{"compound": "Ca2NH", "space_group": "P-3m1", "system": "O substituting for N, 1 in 9", "method": "SevenNet-l3i5 (machine-learned potential)", "substitution energy [eV]": -3.85}
{"compound": "trigonal Sn2CGe", "space_group": "P3m1", "system": "bismuth incorporated on the germanium sublattice, sublattice concentration 1/9", "method": "PBEsol", "remark": "doubtful: it includes the strain energy of another functional's geometry", "substitution energy [eV]": 1.16}
{"compound": "monoclinic RuCo4Si10", "space_group": "C2/m", "system": "palladium incorporated on the cobalt sublattice (site 1 of 2), sublattice concentration 1/8", "method": "LDA", "remark": "doubtful: it includes the strain energy of another functional's geometry", "substitution energy [eV]": 0.70}
{"compound": "Ta3Ga2", "space_group": "P4/mbm", "system": "Pb substituting for Ga, 1 in 12", "method": "PBE", "remark": "doubtful", "substitution energy [eV]": 2.71}
{"compound": "orthorhombic Mo3GeSi5", "space_group": "Fmm2", "system": "arsenic incorporated on the silicon sublattice (next to 3 Ge, 5 Mo and 2 Si), sublattice concentration 1/15", "method": "r2SCAN", "substitution energy [eV]": 1.00}
{"compound": "rhombohedral ordered Si0.5Ge0.5", "space_group": "R-3m", "system": "antimony incorporated on the germanium sublattice, sublattice concentration 1/14", "method": "MS2", "remark": "doubtful: it includes the strain energy of another functional's geometry", "substitution energy [eV]": 1.09}
{"compound": "tetragonal ordered Ge0.1Si0.9", "space_group": "I-4", "system": "bismuth incorporated on the germanium sublattice, sublattice concentration 1/4", "method": "PET-MAD-S 1.6 (machine-learned potential)", "substitution energy [eV]": 1.41}
{"compound": "trigonal ordered W0.5Mo0.5STe", "space_group": "P3m1", "system": "niobium incorporated on the tungsten sublattice, sublattice concentration 1/4", "method": "PET-MAD-S 1.6 (machine-learned potential)", "remark": "doubtful: it includes the strain energy of another functional's geometry", "substitution energy [eV]": -1.51}